Simulation summary

| Formula | Case | Functional | Mixing energy relative to isostructural GeP and GeAs sheets [meV/atom] |
|---|---|---|---|
| Ge₂AsP | free-standing 2D crystal | MACE-MPA-0+D3(BJ) (machine-learned potential) | -5.201 |